[HSE06] NiCuAl(010) (No. 63), 11.7 Å thick film (remark: doubtful: it includes the strain energy of another functional's geometry): surface energy = 2.07 J/m2
[PBEsol] Mn2VS4 (C2/m), (001) surface, 10.4 Å film: surface energy = 1.49 J/m2
[LDA] Y2NiF8(110) (No. 12), 5.5 Å thick film (remark: doubtful: it includes the strain energy of another functional's geometry): surface energy = 1.26 J/m2
[r²SCAN] HfZrAg(110) (No. 123), 6.8 Å thick film: surface energy = 1.96 J/m2
[PET-MAD-S 1.6 (machine-learned potential)] CsCl-type ThSb(110), 8.1 Å thick film: surface energy = 0.79 J/m2
[HSE06] Pt3Pd (P63/mmc), (10-10) surface, 9.4 Å film (remark: doubtful: it includes the strain energy of another functional's geometry): surface energy = 1.16 J/m2
[vdW-DF] La8Zn (I4/mmm), (110) surface, 22.6 Å film (remark: doubtful: it includes the strain energy of another functional's geometry): surface energy = 1.03 J/m2
[SevenNet-0 (machine-learned potential)] Zn2InSb2 (P-3m1), (11-20) surface, 4.3 Å film: surface energy = 0.23 J/m2